Calculated properties

| crystal | system | functional | remark | isotropic ¹⁷⁷Hf hyperfine coupling a [MHz] | axial ¹⁷⁷Hf hyperfine coupling b (A∥ = a + 2b) [MHz] |
|---|---|---|---|---|---|
| ferroelectric orthorhombic HfO₂ | nearest-neighbor Ti(Hf)–Zr(Hf) pair, charge -1, spin 1/2, about C1 symmetry, nucleus: Hf with 7 O at 2.05 to 2.26 Å, 3.54 Å from the atom with the most spin | r2SCAN on HSE06 geometries | hardly checked against measurements for such a metal; the electron may be partly the host's own; the isotropic part lacks core polarization | 5.13 | 0.19 |